[DFT (r2SCAN)] MoTaNbC3 (#99): density of states within about 0.4 eV of the Fermi level = 0.433 states/eV per atom